At the DFT (PBE) level, VMoH [Cm, #8] shows a calculated band gap of 0.00 eV. As measured, HfO2 (monoclinic, P21/c) has a formation enthalpy of -1144.7 kJ/mol, or -3.9547 eV/atom (298 K). At the DFT (PBEsol) level, tetragonal hafnium(IV) oxide (remark: doubtful: it includes the strain energy of another functional's geometry) shows a formation energy of -3.62 eV per atom. According to DFT-LDA, Y3Ni2PdAl3 [P-6] has a volume of 17.6 Å³ per atom. At the DFT (PBE) level, the (010) ordered Zr0.5Ti0.5NbN2 surface [C2/m, #12] (4.7 Å slab) shows a mean distance to the nearest neighbour of 2.058 Å, a distance between the film's outermost nuclei of 3.137 Å and a shortest distance between two atoms of 2.008 Å. According to DFT (PBEsol), an O-for-N substitution (site 4 of 6) in Al3B5N8 [Cm, #8] (substituted fraction x = 1/16) has a substitution energy of -0.65 eV. According to r2SCAN meta-GGA, the (001) surface of beta-MoB [Cmcm] (6.1 Å film) has a surface energy of 3.56 J/m². According to DFT-LDA, a freestanding sheet of ordered W0.5Mo0.5SSe [Cm, #8] (2 monolayers) has an ionization energy of 5.41 eV. According to DFT (PBE), the (010) Mg2ZnO3 surface [Immm, #71] (6.4 Å slab) has a calculated smallest direct gap of 2.322 eV.